DFT results

r2SCAN+D3(BJ) predicts that Ta$_{\mathrm{Nb}}$ in monoclinic Ca$_{2}$LaNbO$_{6}$ in Pc (1 in 4) has a theoretical widest DOS gap near the Fermi level E$_{F}$ of 4.060 eV and a theoretical E$_{gap}$ (HOMO-LUMO) of 4.060 eV.